First-principles data

Crystal	Symmetry	System	Theory	Remark	Result
L12 PdCu3	Pm-3m	magnesium incorporated on the palladium sublattice, 1 out of 8	DFT-PBEsol	-	substitutional energy 0.04 eV
TiNi2Al	P63/mmc	-	vdW-DF3-opt2	-	DOS near EF (about ±0.4 eV) 0.692 states/eV per atom
WAl12	Im-3	beryllium incorporated on the aluminum sublattice, Be doping level: 4.17%	hybrid DFT (HSE06)	-	DOS near EF (about ±0.4 eV) 0.301 states/eV per atom
Al3B2P4As	Cm	(010) facet, film 7.1 angstroms in thickness	DFT (LDA)	-	valence band maximum below the vacuum level 5.53 eV
zinc germanate (Zn2GeO4)	I41/amd	bismuth incorporated on the germanium sublattice, 1 out of 4	DFT-PBEsol	-	calculated energy separation between the highest filled and lowest empty states 0.000 eV
Ni2AuSn4	R-3m	(11-20) facet, film 8.4 angstroms in thickness	HSEsol	-	calculated band gap Eg 0.00 eV
EuI2	P21/c	(001) surface, 7.7 Å film	PBEsol+SOC	-	magnetic moment per atom 2.32 Bohr magnetons per atom
β-strontium cyanamide	-	(10-10) facet, film 6.8 angstroms in thickness	DFT (LDA)	doubtful: it includes the strain energy of another functional's geometry	surface energy γ 0.92 J/m2
Zr2Pt2Ga	C2/c	(010) facet, film 11.2 angstroms in thickness	hybrid DFT (HSE06)	-	electron work function 3.73 eV
TaMo	I4/mmm	(110) surface, 4.8 Å film	DFT-PBEsol	-	electron work function 3.82 eV
Ti5Ru4Rh	P4/mmm	(110) facet, film 8.6 angstroms in thickness	r2SCAN+rVV10	-	surface energy γ 2.86 J/m2
HfMoN	P3m1	neutral hafnium vacancy, pure-element reservoirs, 27-atom supercell	PET-OMAD-S (machine-learned potential)	-	defect formation energy 2.94 eV